Computed values

## orthorhombic MgGa2Te4 in Ama2, #40
DFT-PBEsol results
remark: doubtful: the gap is so narrow that the bands may be inverted
hole effective mass (harmonic mean over directions): 0.318 m_e

## Br3F in Cmc21, at 2 GPa
HSE06+D3 results
electron effective mass m*: 0.60 m_e

## In7Pb5 in Pmm2
DFT-PBEsol results
remark: without LO-TO splitting
highest-frequency Γ mode without LO–TO splitting: 96 1/cm

## rhombohedral Li3WO3H3 in R3, #146
DFT-r2SCAN results
remark: doubtful
electron effective mass m*: 4.17 m_e